First-principles data

compound; space group; system; theory; result
CdLaCsSe3; Cmcm, #63; -; PBEsol; computed E_g^dir 2.041 eV
LiRbSe; P4/nmm, #129; +2.4% strain along the [100] axis, no transverse cell relaxation; rev-vdW-DF2; computed E_g^dir 2.156 eV
C4H6O2; P21/c; at 3 GPa; HSE06+D3; "computed E_g^dir 6.738 eV; m_h* (harmonic average over directions) 3.381 m_e"
C2H10BN; P21/c, #14; pressurized to 3 GPa; LDA; computed E_g^dir 6.605 eV
GaYBr6; Fm-3m, #225; -; HSE06; computed E_g^dir 1.991 eV
Hg2PbS2Se; C2, #5; fixed CdHg2S2Se cell; r2SCAN+rVV10; computed E_g^dir 1.377 eV
TaLa2N3O; Immm, #71; -; HISS; "computed E_g^dir 1.798 eV; m_h* (harmonic average over directions) 0.398 m_e"
HgCd2Te3; P3m1, #156; -; r2SCAN; computed E_g^dir 0.391 eV